Simulation summary

According to r2SCAN meta-GGA, In incorporated on the Ag sublattice in chalcopyrite silver gallium ditelluride (substitution level 1/8) has a lattice parameter a of 6.420 Å, a c of 12.25 Å, a mean dopant–neighbour distance over the 4 closest atoms of 2.951 Å and a volume change per atom of 2.788 %.
According to r2SCAN meta-GGA, Nb4Si3 (I4/mmm) has a lattice parameter a of 3.396 Å, a c of 19.44 Å, a calculated density of 6.755 g cm⁻³, an average nearest-neighbor distance of 2.717 Å and an average distance from Nb to its 10 nearest neighbors of 2.785 Å.
At the r2SCAN meta-GGA level, Li incorporated on the Al sublattice in chalcopyrite silver aluminum diselenide (I-42d) (substitution level 1/8) shows a lattice parameter a of 5.951 Å, a c of 11.11 Å, a mean dopant–neighbour distance over the 4 closest atoms of 2.484 Å and a volume change per atom of 0.108 %.
According to r2SCAN meta-GGA, Si incorporated on the Sb sublattice in ordered In0.25Al0.75P0.5Sb0.5 (Cmm2) (substitution level 1/8) has a lattice parameter a of 8.157 Å, a cell length b of 8.371 Å, a c of 5.975 Å, a mean dopant–neighbour distance over the 4 closest atoms of 2.469 Å and a volume change per atom of -1.624 %.